Calculated properties

an N vacancy with added H and F near the interface of Si3N4 on the polar faces of GaN (amorphous Si3N4 on GaN(0001) (Ga face), interface no. 1, 1.2 Å from the interface into the Si3N4) was studied in DFT-r2SCAN (remark: one site in one model; one charge is only metastable; the glass itself may hold the carrier; the same calculation in HSE06 missed its lab check), where its E(+1/-1) − EV, with EV of GaN equals 3.07 eV. Within DFT-HSE06, a Ga vacancy with added H near the interface of Al2O3 on GaN(0001) (3.4 Å inside GaN from interface 1, Al2O3/GaN on the (0001) Ga face) (remark: one site in one model; this method missed its lab check) is found to have an E(-1/-2) − EV, with EV of GaN of 1.85 eV. Within HISS, a V_O carrying 2 extra H atoms near the SiO2 interface with the polar faces of GaN (amorphous SiO2 on GaN(0001) (Ga face), interface no. 1, 0.7 Å from the interface into the SiO2) (remark: one site in one model; the same calculation in HSE06 missed its lab check) is found to have an E(+2/0) − EV, with EV of GaN of 2.30 eV. Within TASK, V_Al near the interface of coherently strained Al0.25Ga0.75N on GaN(0001) (1.0-Å depth in Al0.25Ga0.75N relative to interface 2, where Al0.25Ga0.75N meets the (000-1) N-face of GaN, 4 bonds to N) (remark: one site in one model; the defect moves or rebonds away from this site; the same calculation in HSE06 missed its lab check) is found to have an E(+3/0) − EV, with EV of GaN of 0.11 eV. interstitial O in the near-interface region of the Al2SiO5/GaN(0001) system (d = 1.3 Å into a-Al2SiO5 from interface 2 (GaN N face (000-1) / Al2SiO5), 2×Al + 1×Si in the +2 state, 3×Al in the -2 state) was studied in TASK (remark: one site in one model; one charge is only metastable; the glass itself may hold the carrier; the defect moves or rebonds away from this site; the same calculation in HSE06 missed its lab check), where its E(+2/+1) − EV, with EV of GaN equals -0.91 eV and its E(+1/0) − EV, with EV of GaN equals -0.35 eV. V_N near the interface of coherently strained Al0.5Ga0.5N on GaN(0001) (1.5 Å deep on the Al0.5Ga0.5N side of interface 2 with N-polar (000-1) GaN, 2 Al + 2 Ga neighbours) was studied in DFT-r2SCAN (remark: one site in one model; one charge is only metastable; the same calculation in HSE06 missed its lab check), where its E(+3/+2) − EV, with EV of GaN equals -0.12 eV, its E(+3/+1) − EV, with EV of GaN equals -0.13 eV, its E(+2/+1) − EV, with EV of GaN equals -0.14 eV, its E(+1/0) − EV, with EV of GaN equals 2.53 eV and its E(0/-1) − EV, with EV of GaN equals 2.89 eV. a Ga-site vacancy close to the HfO2/GaN(0001) interface (6.1 Å inside GaN from its Ga-polar (0001) interface with HfO2 (interface 1), bonded to 4 N) was studied in HISS (remark: one site in one model; a metastable level in HSE06; a broken-symmetry spin state; the same calculation in HSE06 missed its lab check), where its E(+1/0) − EV, with EV of GaN equals 1.26 eV.